[r2SCAN+rVV10] Zr5SiSb2 (I4/mcm): density = 7.26 g/cm³, energy above competing phases = -17 meV/atom, cohesive energy = 5.93 eV/atom, states at Fermi level = 0.58 per eV per atom
[r2SCAN+U] BiMgVO5 (P21/c): density = 5.43 g/cm³, energy above competing phases = -19 meV/atom; vs expt.: density = 5.455 g/cm³ (powder, calculated from X-ray cell, X-ray diffraction)
[r2SCAN meta-GGA] MnNi6As (Fm-3m): density = 8.92 g/cm³, energy above competing phases = 53 meV/atom, cohesive energy = 4.40 eV/atom, states at Fermi level = 0.56 per eV per atom
[r2SCAN meta-GGA] orthorhombic CaHfO3 (Pnma): density = 6.98 g/cm³, energy above competing phases = -38 meV/atom, cohesive energy = 7.05 eV/atom
[r2SCAN+rVV10] K2SrSnTe4 (P21212): density = 4.49 g/cm³, energy above competing phases = 16 meV/atom, cohesive energy = 3.26 eV/atom
[r2SCAN meta-GGA] Pb5Zr2Ti3O15 (Pmm2): density = 7.76 g/cm³, energy above competing phases = 27 meV/atom, cohesive energy = 5.88 eV/atom
[r2SCAN+U] Li3W4O4(PO4)5 (Cc): density = 4.51 g/cm³, energy above competing phases = 34 meV/atom
[r2SCAN+rVV10] Cd4BeTe5 (I-4): density = 5.75 g/cm³, energy above competing phases = 11 meV/atom, cohesive energy = 2.67 eV/atom
[r2SCAN meta-GGA] Ag2CdIn2S5 (I-42d): density = 4.82 g/cm³, energy above competing phases = 2 meV/atom, cohesive energy = 3.26 eV/atom
[r2SCAN meta-GGA] CuHg2InS4 (I-42m): density = 6.25 g/cm³, energy above competing phases = 15 meV/atom, cohesive energy = 2.80 eV/atom
[HSEsol] Ba15SrSn8Te24 (P1): density = 5.45 g/cm³, energy above competing phases = 49 meV/atom
[r2SCAN+rVV10] GeC6P2H18Cl4 (P21/c): density = 1.79 g/cm³, energy above competing phases = 0 meV/atom, cohesive energy = 3.77 eV/atom